Simulation summary

r2SCAN gives cubic Ba2BiTaO6 in Fm-3m a mean Bader charge (Ba) of 1.61 e, a mean Bader charge (Bi) of 1.95 e, a mean Bader charge (Ta) of 2.99 e and a mean Bader charge (O) of -1.36 e. r2SCAN predicts that B3ErMo in P2_1/m, #11 has a mean Bader charge (Er) of 1.45 e, a mean Bader charge (Mo) of 0.69 e and a mean Bader charge (B) of -0.72 e. r2SCAN+rVV10 predicts that CaCl2IRb in P4/mmm, #123 has a mean Bader charge (Rb) of 0.88 e, a mean Bader charge (Ca) of 1.57 e, a mean Bader charge (I) of -0.78 e and a mean Bader charge (Cl) of -0.84 e. r2SCAN+rVV10 predicts that Li3LaI6 in C2 has a mean Bader charge (Li) of 0.91 e, a mean Bader charge (La) of 1.88 e and a mean Bader charge (I) of -0.77 e. r2SCAN+U predicts that CrF8Mn2Sr in Cmmm, #65 has a mean Bader charge (Sr) of 1.72 e, a mean Bader charge (Mn) of 1.65 e, a mean Bader charge (Cr) of 1.62 e and a mean Bader charge (F) of -0.83 e. r2SCAN+U gives CaFeV(P2O7)2 in P1 a mean Bader charge (Ca) of 1.66 e, a mean Bader charge (Fe) of 2.09 e, a mean Bader charge (V) of 2.07 e, a mean Bader charge (P) of 3.88 e and a mean Bader charge (O) of -1.53 e. r2SCAN+U predicts that CoMgO4Sn in Imma, #74 has a mean Bader charge (Mg) of 1.75 e, a mean Bader charge (Co) of 1.37 e, a mean Bader charge (Sn) of 2.53 e and a mean Bader charge (O) of -1.41 e. r2SCAN gives NbSi10W4 in I4/mmm, #139 a mean Bader charge (Nb) of 0.85 e, a mean Bader charge (W) of 0.12 e and a mean Bader charge (Si) of -0.13 e. r2SCAN+rVV10 predicts that H6N4O4Pd in P-1, #2 has a mean Bader charge (Pd) of 0.81 e, a mean Bader charge (O) of -0.57 e, a mean Bader charge (N) of -0.32 e and a mean Bader charge (H) of 0.46 e. r2SCAN gives K2C5O9N8 in P-1 a mean Bader charge (K) of 0.91 e, a mean Bader charge (C) of 0.98 e, a mean Bader charge (O) of -0.54 e and a mean Bader charge (N) of -0.23 e. r2SCAN+rVV10 predicts that Ca3HoSb3 in Cc, #9 has a mean Bader charge (Ca) of 1.38 e, a mean Bader charge (Ho) of 1.61 e and a mean Bader charge (Sb) of -1.92 e. r2SCAN+rVV10 gives C6H16Cl6HfN2S2 in P2_1/c, #14 a mean Bader charge (N) of -1.30 e, a mean Bader charge (H) of 0.10 e, a mean Bader charge (Hf) of 2.51 e, a mean Bader charge (C) of 0.35 e, a mean Bader charge (S) of 0.25 e and a mean Bader charge (Cl) of -0.69 e. r2SCAN gives Au4CeSi2 in Cmmm, #65 a mean Bader charge (Ce) of 1.65 e, a mean Bader charge (Au) of -0.61 e and a mean Bader charge (Si) of 0.41 e. r2SCAN gives HfVFe in Imma a mean Bader charge (Hf) of 1.18 e, a mean Bader charge (V) of 0.07 e and a mean Bader charge (Fe) of -1.25 e. r2SCAN+U gives defect antifluorite CoLi6O4 a mean Bader charge (Li) of 0.87 e, a mean Bader charge (Co) of 1.20 e and a mean Bader charge (O) of -1.61 e. r2SCAN+rVV10 gives HfPd2Te3 in P2_1/m, #11 a mean Bader charge (Pd) of -0.39 e, a mean Bader charge (Hf) of 1.76 e and a mean Bader charge (Te) of -0.32 e.